Computed values

Formula, Space group, Case, Theory, Remark, Result
sapphire (alumina), -, "substitutional Pt on the Al site, charge state +1, free-carrier scattering neglected, defect concentration 1 × 10²⁰ cm⁻³, directionally averaged", PBEsol (partly with r2SCAN force constants) + T-matrix and Boltzmann transport, the same calculation in r2SCAN missed its lab check on dopants that give free carriers, lattice thermal conductivity at 300 K with defect scattering from the mass difference only 25.8 W/m·K
zinc-blende BP, F-43m, "H on P's site, neutral, H relaxed off the site, 1e20 defects/cm³", PBEsol (partly with r2SCAN force constants) + T-matrix and Boltzmann transport, "the same calculation in r2SCAN missed its lab check; from a small supercell, whose images affect the defect strongly", "lattice thermal conductivity (T = 300 K, boundary mean free path Λb = 20 nm) 23.7 W/m·K; lattice thermal conductivity (T = 300 K, boundary mean free path Λb = 100 nm) 47.3 W/m·K; lattice thermal conductivity (T = 300 K, boundary mean free path Λb = 1000 nm) 80.7 W/m·K"
zinc-blende GaAs, F-43m, "P on Ga's site, charge +2, no free-carrier scattering", r2SCAN + T-matrix and Boltzmann transport, this method missed its lab check on dopants that give free carriers; the defect's scattering is probably a little low, "phononic thermal conductivity at 300 K with 1 × 10¹⁷ defects per cubic centimeter 42.6 W/m·K; lattice thermal conductivity κL (300 K, 1e18 defects/cm³) 42.4 W/m·K; phonon contribution to the thermal conductivity at 300 K with 1 × 10¹⁹ defects per cm³ 40.8 W/m·K; lattice thermal conductivity at 300 K for a defect concentration of 1 × 10²⁰ cm⁻³ 32.3 W/m·K; lattice thermal conductivity (LTC) with 1 × 10^21 defects/cm^3 at T = 300 K 18.0 W/m·K"
ZB indium arsenide, -, "substitutional F on the As site, off-centre F configuration, q = +2, n_def = 1 × 10^20 cm^-3, phonon–electron scattering omitted", r2SCAN + T-matrix and Boltzmann transport, "this method missed its lab check on dopants that give free carriers; the defect's scattering is probably a little low; the host's gap nearly or wholly closes in this functional; rough, as a distortion around the defect is nearly unstable", "lattice thermal conductivity (T = 300 K, boundary mean free path Λb = 20 nm) 2.21 W/m·K; lattice thermal conductivity (T = 300 K, boundary mean free path Λb = 100 nm) 3.48 W/m·K; lattice thermal conductivity (T = 300 K, boundary mean free path Λb = 1000 nm) 5.04 W/m·K"
β-silicon nitride, -, "substitutional Sn on the Si site, charge state -2, off-site Sn (interstitial–vacancy-like), free-carrier scattering neglected, defect concentration 1×10²⁰ cm⁻³, directionally averaged", HSE06 (partly with r2SCAN force constants) + T-matrix and Boltzmann transport, the same calculation in r2SCAN missed its lab check on dopants that give free carriers; this method makes the pure crystal's conductivity far too high, lattice thermal conductivity at 300 K with defect scattering from the mass difference only 85.8 W/m·K
3C-silicon carbide, -, "substitutional Ca on the C site, q = +3, S = 1/2, Ca relaxed off-site, no electron-phonon scattering, defect density 1e20 cm⁻³", PBEsol (partly with r2SCAN force constants) + T-matrix and Boltzmann transport, "the same calculation in r2SCAN missed its lab check on dopants that give free carriers; the defect's scattering is probably a little low; leaves out scattering by the defect's spin or reorientation; may not be converged in the phonon mesh; from a small supercell, whose images affect the defect strongly", "lattice thermal conductivity (T = 300 K, boundary mean free path Λb = 20 nm) 24.7 W/m·K; lattice thermal conductivity (T = 300 K, boundary mean free path Λb = 100 nm) 46.5 W/m·K; lattice thermal conductivity (T = 300 K, boundary mean free path Λb = 1000 nm) 70.4 W/m·K"
diamond cubic Si, Fd-3m, "Zn on Si's site, neutral, 2 unpaired electrons", HSE06 (partly with r2SCAN force constants) + T-matrix and Boltzmann transport, "the same calculation in r2SCAN missed its lab check; leaves out scattering by the defect's spin or reorientation; rough, as it's largely extrapolated to long waves; rough, as its electronic state depends on the k-points", lattice thermal conductivity (LTC) with 1 × 10^21 defects/cm^3 at T = 300 K 26.2 W/m·K
wurtzite aluminum nitride, P6₃mc, "substitutional H on the N site, charge state +2, free-carrier scattering neglected, defect concentration 1 × 10²⁰ cm⁻³, directionally averaged", HSE06 (partly with r2SCAN force constants) + T-matrix and Boltzmann transport, the same calculation in r2SCAN missed its lab check on dopants that give free carriers; the defect's scattering is probably a little low, "κL (300 K, defect IFC perturbation only) 165 W/m·K"
boron nitride, F-43m, "substitutional Al on the B site, uncharged defects, concentration 1×10^20 cm^-3", r2SCAN + T-matrix and Boltzmann transport, this method missed its lab check, "lattice thermal conductivity at 300 K with defect scattering from the mass difference only 534 W/m·K; κL (300 K, defect IFC perturbation only) 549 W/m·K"
wurtzite gallium nitride, -, "Zn interstitial, charge state +2, free-carrier scattering neglected, directionally averaged", HSE06 (partly with r2SCAN force constants) + T-matrix and Boltzmann transport, the same calculation in r2SCAN missed its lab check on dopants that give free carriers; the defect's scattering is probably a little low, "phononic thermal conductivity at 300 K with 1 × 10¹⁷ defects per cubic centimeter 238 W/m·K; lattice thermal conductivity κL (300 K, 1e18 defects/cm³) 232 W/m·K; phonon contribution to the thermal conductivity at 300 K with 1 × 10¹⁹ defects per cm³ 193 W/m·K; lattice thermal conductivity at 300 K for a defect concentration of 1 × 10²⁰ cm⁻³ 101 W/m·K; lattice thermal conductivity (LTC) with 1 × 10^21 defects/cm^3 at T = 300 K 38.6 W/m·K"
cubic boron arsenide, -, "Ta interstitial, defects of charge +1 at 1 × 10²⁰ cm⁻³, no scattering by free electrons or holes", HSE06 (partly with r2SCAN force constants) + T-matrix and Boltzmann transport, "the same calculation in r2SCAN missed its lab check on dopants that give free carriers; from a small supercell, whose images affect the defect strongly", lattice thermal conductivity κL at 300 K with the defect modeled as a massless force-constant perturbation 78.5 W/m·K
beta-Ga2O3, C2/m, "Mg on Ga's site, octahedral Ga site, charge -1, no free-carrier scattering, 1e20 defects/cm³, averaged over directions", PBEsol (partly with r2SCAN force constants) + T-matrix and Boltzmann transport, the same calculation in r2SCAN missed its lab check on dopants that give free carriers; the defect's scattering is probably a little low, "lattice thermal conductivity (T = 300 K, boundary mean free path Λb = 20 nm) 5.55 W/m·K; lattice thermal conductivity (T = 300 K, boundary mean free path Λb = 100 nm) 9.01 W/m·K; lattice thermal conductivity (T = 300 K, boundary mean free path Λb = 1000 nm) 13.6 W/m·K"
MgO, Fm-3m, "Ni on Mg's site, neutral, 2 unpaired electrons, 1e20 defects/cm³", HSE06 (partly with r2SCAN force constants) + T-matrix and Boltzmann transport, the same calculation in r2SCAN missed its lab check; leaves out scattering by the defect's spin or reorientation, "lattice thermal conductivity at 300 K with defect scattering from the mass difference only 47.5 W/m·K; κL (300 K, defect IFC perturbation only) 54.2 W/m·K"
AlSb, F-43m, "P on Sb's site, neutral, 1e20 defects/cm³", HSE06 (partly with r2SCAN force constants) + T-matrix and Boltzmann transport, the same calculation in r2SCAN missed its lab check, "lattice thermal conductivity (T = 300 K, boundary mean free path Λb = 20 nm) 4.81 W/m·K; lattice thermal conductivity (T = 300 K, boundary mean free path Λb = 100 nm) 10.3 W/m·K; lattice thermal conductivity (T = 300 K, boundary mean free path Λb = 1000 nm) 20.5 W/m·K"
gallium antimonide-I, -, "substitutional H on the Sb site, q = -2, H relaxed off-site to a vacancy–interstitial-like geometry, no electron–phonon scattering, defect density 1e20 cm⁻³", HSE06 (partly with r2SCAN force constants) + T-matrix and Boltzmann transport, "the same calculation in r2SCAN missed its lab check on dopants that give free carriers; the defect's scattering is probably a little low; from a small supercell, whose images affect the defect strongly; rough, as an atom is too loosely held to be harmonic", "lattice thermal conductivity (T = 300 K, boundary mean free path Λb = 20 nm) 2.71 W/m·K; lattice thermal conductivity (T = 300 K, boundary mean free path Λb = 100 nm) 4.09 W/m·K; lattice thermal conductivity (T = 300 K, boundary mean free path Λb = 1000 nm) 5.86 W/m·K"
cubic gallium phosphide, -, "substitutional Si on the P site, q = -1, without phonon-carrier scattering", HSE06 (partly with r2SCAN force constants) + T-matrix and Boltzmann transport, the same calculation in r2SCAN missed its lab check on dopants that give free carriers; the defect's scattering is probably a little low, "phononic thermal conductivity at 300 K with 1 × 10¹⁷ defects per cubic centimeter 114 W/m·K; lattice thermal conductivity κL (300 K, 1e18 defects/cm³) 114 W/m·K; phonon contribution to the thermal conductivity at 300 K with 1 × 10¹⁹ defects per cm³ 112 W/m·K; lattice thermal conductivity at 300 K for a defect concentration of 1 × 10²⁰ cm⁻³ 97.2 W/m·K; lattice thermal conductivity (LTC) with 1 × 10^21 defects/cm^3 at T = 300 K 57.2 W/m·K"